Computed values

Sc₅SiS₅ (space group C2/m, monoclinic)
functional: DFT-PBEsol
DOS within ~0.4 eV of E_F: 0.210 states/eV per atom
G_VRH: 57.53 GPa
isotropic Young's modulus in the Voigt–Reuss–Hill (VRH) scheme: 140.6 GPa
ν_VRH: 0.222
speed of sound (longitudinal, polycrystalline): 7.000 km s⁻¹
shear sound speed (polycrystalline): 4.186 km s⁻¹

Co3Cu2Al8 (space group Cmmm)
functional: DFT (LDA)
DOS within ~0.4 eV of E_F: 0.388 states/eV per atom

NbPd₂Al (space group P4/mmm, tetragonal), Si_Al defect, on 1 of 8 sublattice sites
functional: HSE12s
remark: doubtful: the average over energy may be far from the value at the Fermi level itself, and can even change the other way
DOS within ~0.4 eV of E_F: 0.505 states/eV per atom

WTiMo₂Te₈ (space group P1, triclinic)
functional: rVV10
remark: doubtful: it relaxed to a cell whose proportions differ from the given one's by over 8%
DOS within ~0.4 eV of E_F: 0.496 states/eV per atom

FePt₂Ni (space group P4/mmm, tetragonal), Co_Ni defect, on 1 of 8 sublattice sites
functional: DFT (r2SCAN)
DOS within ~0.4 eV of E_F: 0.602 states/eV per atom
degree of spin polarisation around E_F: -54.38 %
total magnetization of the cell: 42.05 Bohr magnetons
maximum spin magnetic moment on a single atom: 3.490 Bohr magnetons

Ca₃ZnN (space group Pm-3m, cubic)
functional: hybrid DFT (HSE06)
DOS within ~0.4 eV of E_F: 0.417 states/eV per atom

SnSi₃C (space group R3m, rhombohedral), neutral V_Si defect (site 1 of 6), 40-atom supercell
functional: hybrid DFT (HSE06)
DOS within ~0.4 eV of E_F: 0.119 states/eV per atom

Ni₃AlZn₂Ga (space group C2/m, monoclinic)
functional: BLYP
DOS within ~0.4 eV of E_F: 0.467 states/eV per atom